Simulation summary

Within r2SCAN, an In atom (bonded to 5 O; to 6 O without the defect; 2.58 Å from the defect) at an O vacancy (charge +2; the missing O was bonded to 3 In and 1 Zn; nearest metals In at 2.2 Å, Zn at 2.3 Å, In at 2.4 Å, In at 2.6 Å and Ga at 3.1 Å) in am-InGaZnO4 (remark: not checked against measurements; a learned potential made the glass; without the cell's charged background, about 0.2 eV higher per unit of positive charge; with the core hole its sign may differ) is found to have an In 1s binding energy shift in the initial-state approximation, relative to the In mean in the pristine film of 0.26 eV and an initial-state indium 1s core-electron binding energy minus that of the same atom without the defect of 0.49 eV.